DFT results

Calculations on KLaCl4 (P4/mmm) with LDA+SOC yield a ΔE$_f$ of -2.49 eV per atom. With DFT-PBEsol, we obtain for Cu2RhCl6 (R-3, #148) a magnetic moment per atom of 0.11 μB/atom.